DFT results

Q: What does r2SCAN meta-GGA give for Nb2CSe2 [P-3m1, no. 164] (spin-orbit: if heavy)?
A: The electrical resistivity due to phonon scattering at room temperature in the direction of highest conductivity (r²SCAN plus any spin-orbit coupling correction) is 38.19 μΩ·cm, the ρ_max/ρ_min over directions (r2SCAN, SOC-corrected where applicable) is 25.83, the ρ_ph(77 K) from Ziman's formula (r2SCAN, with any SOC correction) is 7.67 μΩ·cm, the d ln ρ_e-ph/dT at room temperature (r2SCAN, SOC-corrected where applicable) is 0.384 % per K, the electron transport relaxation time τ_tr at room temperature (Drude model, r2SCAN, incl. any SOC correction) is 9.4 fs and the Drude plasma frequency calculated with r2SCAN is 3.04 eV.

Task: estimate the HSE06, with r²SCAN's spin-orbit correction result for LaBi2O3Cl3 [P4/nmm, no. 129] (wavelength: 248, thickness: 2000, diameter: 80, bias: 5, gap: HSE06, bands: semilocal).
Answer: calculated photodiode band gap 2.99 eV

Task: estimate the r²SCAN+U result for TlCoAsO4 [P21, no. 4].
Answer: K_0 39 GPa

Q: What does Boltzmann equation in PET-MAD, on a structure that the potential relaxed and DFT didn't give for ZnO [F-43m] (temperature: 300, grain: 20)?
A: The direction-averaged κ_L for 20 nm grains at room temperature from the phonon BTE with an MLIP is 12.72 W/mK.